Simulation summary

formula; space group; functional; density of states within about 0.4 eV of the Fermi level [states/eV per atom]; shear modulus (Hill average) [GPa]; Young's modulus (Hill average) [GPa]; highest zone-centre vibration of the computed cell [cm⁻¹]; Poisson's ratio (Hill average); longitudinal speed of sound in a polycrystal [km/s]
AgPb; P4/mmm; GGA-PBEsol; 0.366; 7.50; 21.70; 102.2; 0.446; 2.591